Calculations on grain boundary diffusion of Fe along the Σ5 (210)[001] symmetric tilt grain boundary in fcc Cu with r2SCAN (remark: this method missed its lab check) yield a segregation energy, E$_{seg}$, with respect to the most stable bulk site in Cu (negative for attraction) of -0.08 eV.